| Crystal | Symmetry | System | Theory | Remark | Result |
|---|---|---|---|---|---|
| SrAlBr6 | Fm-3m | - | DFT-HSE06 | - | density of states within about 0.2 eV of the Fermi level 1.010 states/eV per atom |
| TiNbO4 | I-4m2 | - | EV93 | doubtful: the cells may be in different spin or electronic states, so their differences needn't come from the stated change | density of states within about 0.2 eV of the Fermi level 0.530 states/eV per atom |
| C$_{2}$Ge$_{2}$TiW$_{3}$ | P3m1 | - | DFT-r2SCAN | - | density of states within about 0.2 eV of the Fermi level 0.347 states/eV per atom; shear modulus (Hill average) 96.65 GPa; Young's modulus (Hill average) 253.4 GPa; elastic constant C11 312.1 GPa; elastic constant C12 163.4 GPa; elastic constant C13 185.4 GPa |
| intermetallic CoPd$_{3}$Sn$_{4}$ | P$\bar{3}$m1 | on the lattice of CoCu3Sn4 | MVS | - | density of states within about 0.2 eV of the Fermi level 0.451 states/eV per atom |
| intermetallic Sr$_{3}$Zn$_{2}$Sn$_{2}$ | Immm | +3% biaxial strain in the (001) plane | BEEF-vdW | - | density of states within about 0.2 eV of the Fermi level 0.415 states/eV per atom; energy relative to the unstrained cell 10.85 meV/atom; mean in-plane stress, positive in tension 1.818 GPa |
| Heusler TiRu2Al | Fm-3m | - | PBEsol+SOC | - | density of states within about 0.2 eV of the Fermi level 0.914 states/eV per atom; mean Fermi velocity 3.289 10⁵ m/s |
| intermetallic Ta$_{2}$V$_{3}$W | R$\bar{3}$m | -2% biaxial strain in the (11-20) plane | HISS+SOC | - | density of states within about 0.2 eV of the Fermi level 0.224 states/eV per atom |
| hexagonal ε-niobium(III) nitride | - | at 3 GPa | DFT-HSE06 | - | density of states within about 0.2 eV of the Fermi level 0.394 states/eV per atom |
| intermetallic Ni$_{2}$AgCu$_{2}$Al$_{5}$ | C2/m | -2.4% biaxial strain in the (010) plane | DFT-PBEsol | - | density of states within about 0.2 eV of the Fermi level 0.270 states/eV per atom; mean in-plane stress, positive in tension -6.831 GPa |
| intermetallic BaSr$_{4}$Ca | Amm2 | - | DFT-r2SCAN | - | density of states within about 0.2 eV of the Fermi level 1.327 states/eV per atom |
| strontium copper selenide (SrCuSe$_{2}$) | Cmcm | - | DFT-r2SCAN | - | density of states within about 0.2 eV of the Fermi level 0.135 states/eV per atom |
| intermetallic HfPt$_{2}$ | I4/mmm | - | AM05 | - | density of states within about 0.2 eV of the Fermi level 0.566 states/eV per atom; mean Fermi velocity 4.297 10⁵ m/s |
| intermetallic SrCaMg$_{2}$Ag$_{4}$ | Pmm2 | - | r2SCAN+rVV10 | - | density of states within about 0.2 eV of the Fermi level 0.445 states/eV per atom |
| intermetallic TiTaFeCo | F$\bar{4}$3m | -2% biaxial strain in the (001) plane | LDA (VWN) | - | density of states within about 0.2 eV of the Fermi level 1.238 states/eV per atom; mean Fermi velocity 2.784 10⁵ m/s; spin polarisation near the Fermi level 1.39 %; largest spin moment on one atom 0.492 μB |
| Nb3GaN | Cmcm | - | DFT-HSE06 | - | density of states within about 0.2 eV of the Fermi level 0.395 states/eV per atom; shear modulus (Hill average) 102.0 GPa; Young's modulus (Hill average) 266.2 GPa; Poisson's ratio (Hill average) 0.305; longitudinal speed of sound in a polycrystal 6.579 km/s; transverse speed of sound in a polycrystal 3.485 km/s |
| Sn2NbTe4 | C2/m | on the lattice of Ti2NbTe4 | DFT-PBEsol | - | density of states within about 0.2 eV of the Fermi level 0.662 states/eV per atom |
| A15 IrTi$_{3}$ | - | - | DFT-r2SCAN | - | density of states within about 0.2 eV of the Fermi level 1.249 states/eV per atom |
| intermetallic Fe$_{5}$Ga | C2/m | spins ferromagnetic | DFT-PBEsol | - | density of states within about 0.2 eV of the Fermi level 0.658 states/eV per atom; spin polarisation near the Fermi level 7.93 %; largest spin moment on one atom 2.269 μB |
| intermetallic Zr$_{2}$AgAuHg$_{4}$ | Amm2 | - | AM05 | - | density of states within about 0.2 eV of the Fermi level 0.567 states/eV per atom |
| intermetallic Hf$_{3}$CoBi | P2$_{1}$/m | - | SG4 | - | density of states within about 0.2 eV of the Fermi level 0.769 states/eV per atom |
| intermetallic Ti$_{5}$RuFe$_{4}$ | P4/mmm | +2.4% uniaxial strain along [110], other dimensions held | DFT-r2SCAN | - | density of states within about 0.2 eV of the Fermi level 0.207 states/eV per atom; energy relative to the unstrained cell 7.247 meV/atom; uniaxial stress, positive in tension 8.059 GPa |
| cadmium lead sulfide (Cd$_{2}$PbS$_{3}$) | I4/mmm | on the lattice of Cd2HgS3 | vdW-DF-C09 | - | density of states within about 0.2 eV of the Fermi level 0.092 states/eV per atom |
| intermetallic Co$_{3}$Al$_{2}$ | P4/mmm | - | DFT-PBEsol | - | density of states within about 0.2 eV of the Fermi level 0.679 states/eV per atom; spin polarisation near the Fermi level -28.64 %; largest spin moment on one atom 1.780 μB |
| intermetallic BaCa$_{2}$Cu$_{2}$Al$_{2}$ | R$\bar{3}$m | - | optPBE-vdW | - | density of states within about 0.2 eV of the Fermi level 0.771 states/eV per atom |